DFT (r2SCAN) run on LaNiSb (100) surface in F4̄3m, spin polarisation off finished: valence band maximum below the vacuum level = 3.4 eV
r²SCAN+rVV10 run on HP-Bi₂O₃ (101̄0) surface in P31c finished: valence band maximum below the vacuum level = 5.5 eV
r²SCAN+rVV10 run on BeThN2 in R-3m, (01-12) surface finished: valence band maximum below the vacuum level = 4.1 eV
DFT (r2SCAN) run on In₃SbO₆ (0001) surface in R3̄ finished: valence band maximum below the vacuum level = 4.5 eV
DFT (r2SCAN) run on Dy₃GaO₆ (110) surface in Cmc2₁ (remark: 4f levels left out) finished: valence band maximum below the vacuum level = 5.6 eV
DFT (r2SCAN) run on AlBN₂ (102) surface in I4̄2d finished: valence band maximum below the vacuum level = 5.7 eV
DFT (r2SCAN) run on Ti2SnO6 in P-31m, (10-11) surface finished: valence band maximum below the vacuum level = 7.7 eV
DFT (r2SCAN) run on In2Ga2Hf5O16 in C2/m, (001) surface finished: valence band maximum below the vacuum level = 6.7 eV
DFT (r2SCAN) run on YAlTeO₆ (101̄2) surface in P3̄1c finished: valence band maximum below the vacuum level = 6.6 eV
r²SCAN+rVV10 run on P4O6Se in P21/c, (011) surface finished: valence band maximum below the vacuum level = 6.2 eV
DFT (r2SCAN) run on Lu2Al3C3N in P63/mmc, (10-10) surface finished: valence band maximum below the vacuum level = 3.9 eV
DFT (r2SCAN) run on NaCoPtO₄ (010) surface in Pmmn, spin polarisation off finished: valence band maximum below the vacuum level = 2.5 eV
DFT (r2SCAN) run on Al₃SiCN₃ (112̄0) surface in P3m1 finished: valence band maximum below the vacuum level = 5.2 eV
r²SCAN+rVV10 run on DySF (001) surface in P4/nmm (remark: 4f levels left out) finished: valence band maximum below the vacuum level = 7.0 eV
r²SCAN+rVV10 run on Zn₂BeSe₃ (010) surface in Imm2 finished: valence band maximum below the vacuum level = 6.0 eV
r²SCAN+U run on W₃O₈ (010) surface in Cmmm finished: valence band maximum below the vacuum level = 5.8 eV